DFT results

We ran r2SCAN+rVV10//rev-vdW-DF2 on the reaction cyclo[C(CHC)CH(O)CHCHCHCH]* → cyclo[C(CHC)CH(O)CHCCHCH]* + H* on Ru(10-11) (remark: not checked against measurements) and found that its energy of reaction with all species adsorbed separately is -0.09 eV.

We ran r2SCAN meta-GGA on antimony on a lattice site in carbon [Fd-3m] (charge state +1) and found that its Sb displacement from the ideal lattice site is 0.00 Å.

We ran CCSD(T)//ωB97X-D3(BJ) on the appearance of H⁺ from gaseous C₂H₆ under electron impact (co-products: C₂H₅ + 2 e⁻) (parent molecule: ethane) and found that its thermochemical threshold at 0 K is 17.88 eV.

When the gas-phase reaction Ti(NMe2)3(OMe) → TiH(NMe2)3 + HCHO is calculated with PBE0-D3(BJ) (remark: not checked against measurements; the saddle lies below the separated products), the enthalpy of activation at 298 K (one step) is 243.0 kJ mol⁻¹ and the ΔS^‡ for one step at 298 K, 1 bar is -29 J/(mol K).

We ran HSE06+rVV10 on r2SCAN+rVV10 geometries on W on free-standing pristine 1L h-BN under +4% biaxial strain (tensile) (adsorbed state, 72-atom supercell of the sheet) and found that its E_HOMO vs. vacuum level on the side with the atom is -4.30 eV and its lowest unoccupied level relative to vacuum on the atom side is -2.33 eV.

When the aqueous cleavage of the Si-O bond of SiH2(OSiH3)-OSiH3 (a cluster model of hydrogen silsesquioxane) by water (helped by H3PO4) (microsolvated by 3 extra waters, 1 mol/L etchant, direct reaction without forming an adduct, not the most favorable path found) is calculated with r2SCAN-D4/SMD//B3LYP-D4 (remark: this method missed its lab check), the Gibbs energy of activation at 25 °C taken as the largest increase from the reactants or any preceding minimum is 70.3 kJ mol⁻¹.

We ran TASK on r2SCAN geometries on InP (F-43m) with C replacing 3.12% of the In atoms (6.1×10²⁰ cm⁻³) (periodic array of neutral dopants, at the undoped r2SCAN+rVV10 lattice, site symmetry 3m, no spin-orbit coupling) (remark: not checked against measurements; another form is close in energy, and other methods may prefer it; one dopant per cell can't show mixed charge states) and found that its host-band free-carrier count per dopant is 0.00.

When a Zn atom (bonded to 4 O; 3.41 Å from the defect) at interstitial H (charge -1; as a hydroxyl; nearest metals Ga at 2.4 Å, In at 2.6 Å, Ga at 2.7 Å, Ga at 2.9 Å and Zn at 3.1 Å) in a-InGaZnO₄ obtained at a quenching rate of 3 K ps⁻¹ is calculated with LAK on r2SCAN geometries (remark: such values missed their lab check; a learned potential made the glass; metals trap two of the electrons, and in HSE06 such forms are almost never as stable as charge +1), the ⁶⁷Zn C_Q is -22.6 MHz.

When SiHCl₃ on the Si-terminated C49-TiSi₂(021) surface (a < c < b) is calculated with optB88-vdW//rev-vdW-DF2 (remark: the same calculation in rev-vdW-DF2 missed its lab check on binding energies), the ΔG of adsorption at 200 °C and a pressure of 10 Pa, harmonic adsorbate model is 0.74 eV, the ΔG of adsorption at 300 °C and a pressure of 10 Pa, harmonic adsorbate model is 0.98 eV and the ΔG of adsorption at 400 °C and a pressure of 10 Pa, harmonic adsorbate model is 1.21 eV.

When isolated S adatom on an unsupported 1T-ZrS₂ monolayer is calculated with rev-vdW-DF2 (remark: one charge is never the lowest in HSE06 (negative U); such values missed their lab check), the ε(2+/+) − E_v is -0.11 eV, the E_c − ε(2+/+) is 1.25 eV, the absolute (+2/+1) transition level (vacuum level = 0) is -6.71 eV, the ε(+/0) − E_v is -0.27 eV, the donor ionization energy (+/0) is 1.41 eV and the absolute (+1/0) transition level (vacuum level = 0) is -6.87 eV.

We ran CCSD(T)//ωB97X-D3(BJ) on the reaction Li(OH)(g) + e⁻ → Li⁺(g) + OH(g) + 2e⁻ (remark: not checked against measurements) and found that its thermochemical threshold at 0 K is 9.80 eV.

When interstitial fluorine in amorphous indium zinc oxide (In:Zn = 1:5) (at a site where it rests at charge -1 as a fluoride ion, with F bonded to Zn at 2.03 Å, Zn at 2.13 Å, Zn at 2.46 Å, Zn at 2.47 Å, In at 2.63 Å, Fermi level at the conduction band minimum, against ½F2) is calculated with HISS (remark: a learned potential made the glass; not checked against measurements; one site in one model; includes a lasting rearrangement of the glass), the formation energy of the defect in the -1 charge state is -3.12 eV.